Task: estimate the r²SCAN result for Pb2LuAl3O8 in Pn-3m.
Answer: bulk over shear modulus 2.08, longitudinal sound speed 5.31 km/s, transverse sound speed 2.87 km/s, mean sound speed 3.21 km/s, Debye temperature 389 K and minimum lattice thermal conductivity 1.0 W/(m K)

Q: What does r²SCAN give for Bi6O18TeTi3 in P1, triclinic?
A: The bulk over shear modulus is 1.47, the longitudinal sound speed is 4.30 km/s, the transverse sound speed is 2.57 km/s, the mean sound speed is 2.85 km/s, the Debye temperature is 359 K and the minimum lattice thermal conductivity is 0.95 W/(m K).

Q: What does r²SCAN give for In3Sc5Zn in P63/mcm, hexagonal (remark: metallic, and in good metals electrons carry most of the heat)?
A: The bulk over shear modulus is 1.48, the longitudinal sound speed is 5.11 km/s, the transverse sound speed is 3.05 km/s, the mean sound speed is 3.37 km/s, the Debye temperature is 357 K and the minimum lattice thermal conductivity is 0.79 W/(m K).

Task: estimate the r²SCAN result for Ga4NiPdSc2 in Amm2, orthorhombic (remark: metallic, and in good metals electrons carry most of the heat).
Answer: bulk over shear modulus 1.95, longitudinal sound speed 5.38 km/s, transverse sound speed 2.97 km/s, mean sound speed 3.31 km/s, Debye temperature 391 K and minimum lattice thermal conductivity 0.99 W/(m K)

Task: estimate the r²SCAN result for CaLa5Mg4 in P4/mmm, tetragonal (remark: metallic, and in good metals electrons carry most of the heat).
Answer: bulk over shear modulus 1.59, longitudinal sound speed 3.65 km/s, transverse sound speed 2.14 km/s, mean sound speed 2.37 km/s, Debye temperature 219 K and minimum lattice thermal conductivity 0.42 W/(m K)

Q: What does r2SCAN+U give for LaY3Mo4O14 in P-1?
A: The bulk over shear modulus is 2.11, the longitudinal sound speed is 7.21 km/s, the transverse sound speed is 3.89 km/s, the mean sound speed is 4.34 km/s, the Debye temperature is 553 K and the minimum lattice thermal conductivity is 1.5 W/(m K).

Task: estimate the r²SCAN result for La2Pt in Pnma, orthorhombic (remark: metallic, and in good metals electrons carry most of the heat).
Answer: bulk over shear modulus 3.34, longitudinal sound speed 2.84 km/s, transverse sound speed 1.32 km/s, mean sound speed 1.48 km/s, Debye temperature 144 K and minimum lattice thermal conductivity 0.32 W/(m K)

Q: What does r2SCAN+rVV10 give for ScSe8Sr3Y3 in R-3m, rhombohedral (remark: metallic, and in good metals electrons carry most of the heat)?
A: The bulk over shear modulus is 1.61, the longitudinal sound speed is 4.66 km/s, the transverse sound speed is 2.71 km/s, the mean sound speed is 3.01 km/s, the Debye temperature is 297 K and the minimum lattice thermal conductivity is 0.62 W/(m K).

Task: estimate the r2SCAN+U result for Ni3(PO4)2 in P-1.
Answer: bulk over shear modulus 2.33, longitudinal sound speed 6.02 km/s, transverse sound speed 3.15 km/s, mean sound speed 3.52 km/s, Debye temperature 473 K and minimum lattice thermal conductivity 1.4 W/(m K)

Task: estimate the r²SCAN result for BaVSbO6 in P-31c.
Answer: bulk over shear modulus 2.57, longitudinal sound speed 5.43 km/s, transverse sound speed 2.75 km/s, mean sound speed 3.08 km/s, Debye temperature 373 K and minimum lattice thermal conductivity 1.0 W/(m K)

Q: What does r²SCAN give for caesium uranate in I4/mmm, tetragonal?
A: The bulk over shear modulus is 1.93, the longitudinal sound speed is 3.50 km/s, the transverse sound speed is 1.94 km/s, the mean sound speed is 2.16 km/s, the Debye temperature is 234 K and the minimum lattice thermal conductivity is 0.54 W/(m K).

Q: What does r2SCAN+rVV10 give for BaP in Pbca?
A: The bulk over shear modulus is 2.57, the longitudinal sound speed is 3.69 km/s, the transverse sound speed is 1.87 km/s, the mean sound speed is 2.10 km/s, the Debye temperature is 196 K and the minimum lattice thermal conductivity is 0.41 W/(m K).

Task: estimate the r²SCAN result for Ge2IrMn2RhTi2 in P-4m2, tetragonal.
Answer: bulk over shear modulus 1.96, longitudinal sound speed 6.17 km/s, transverse sound speed 3.40 km/s, mean sound speed 3.79 km/s, Debye temperature 477 K and minimum lattice thermal conductivity 1.3 W/(m K)

Task: estimate the r2SCAN+U result for CaO10V4 in Pmm2, orthorhombic.
Answer: bulk over shear modulus 1.71, longitudinal sound speed 5.61 km/s, transverse sound speed 3.22 km/s, mean sound speed 3.57 km/s, Debye temperature 453 K and minimum lattice thermal conductivity 1.2 W/(m K)

Task: estimate the r2SCAN+U result for F6NiPdZn in P-31c, trigonal.
Answer: bulk over shear modulus 2.94, longitudinal sound speed 5.33 km/s, transverse sound speed 2.58 km/s, mean sound speed 2.90 km/s, Debye temperature 376 K and minimum lattice thermal conductivity 1.1 W/(m K)

Q: What does r2SCAN+rVV10 give for C2H10Br2N4OS2 in P2/c, monoclinic?
A: The bulk over shear modulus is 2.96, the longitudinal sound speed is 3.20 km/s, the transverse sound speed is 1.54 km/s, the mean sound speed is 1.74 km/s, the Debye temperature is 225 K and the minimum lattice thermal conductivity is 0.66 W/(m K).